crystalline CuRh deposited on amorphous HfO2, with 4.5 interfacial O atoms per nm² / r2SCAN with HSE06 band edges (remark: a learned potential made the glass; doubtful) / hole barrier 2.45 eV
crystalline W3Ta deposited on amorphous HfO2, with 2 interfacial O atoms per nm² / r2SCAN with HSE06 band edges (remark: a learned potential made the glass; doubtful) / hole barrier 3.996 eV
LuZr deposited on amorphous ZrO2 / r2SCAN with HSE06 band edges (remark: a learned potential made the glass; doubtful) / hole barrier 4.272 eV
largely disordered HfPb deposited on amorphous HfO2 / r2SCAN with HSE06 band edges (remark: a learned potential made the glass; doubtful) / hole barrier 4.361 eV
crystalline TaTi on amorphous ZrO2 with 2 O/nm² between them / r2SCAN with HSE06 band edges (remark: a learned potential made the glass; doubtful) / hole barrier 4.096 eV
Pt3V deposited on amorphous ZrO2 / r2SCAN with HSE06 band edges (remark: a learned potential made the glass; doubtful) / hole barrier 3.21 eV
crystalline Nb3AlN4 deposited on amorphous ZrO2, with 7 interfacial O atoms per nm² / r2SCAN with HSE06 band edges (remark: a learned potential made the glass; doubtful) / hole barrier 3.196 eV
Ta3W deposited on amorphous HfSiO4 / r2SCAN with HSE06 band edges (remark: a learned potential made the glass; doubtful) / hole barrier 4.587 eV
largely disordered ScTa deposited on amorphous HfO2 / r2SCAN with HSE06 band edges (remark: a learned potential made the glass; doubtful) / hole barrier 4.435 eV
4H-SiC covered by amorphous Sc0.9Ta0.1O1.6 / r2SCAN with hybrid band edges (remark: a learned potential made the glass) / hole barrier 2.19 eV
crystalline Cr3Ru deposited on amorphous HfO2, with 2 interfacial O atoms per nm² / r2SCAN with HSE06 band edges (remark: a learned potential made the glass; doubtful) / hole barrier 3.842 eV
amorphous Ti0.7Ta0.3O2.15 on 4H-SiC / r2SCAN with hybrid band edges (remark: a learned potential made the glass) / hole barrier 2.008 eV